{"compound": "a Ge dangling bond (backed by three Ge) with B in place of the Ge near the interface of Al2O3 on Ge(001)", "system": "0.5 Å into the Ge from interface 2, the lower (001) face of Ge against Al2O3", "method": "HSE", "remark": "one site in one model; not checked against measurements", "passivation reaction energy (negative if exothermic) exchanging atoms with α-rhombohedral B and Ge (Fermi level at mid-gap of Ge) [eV]": 1.19}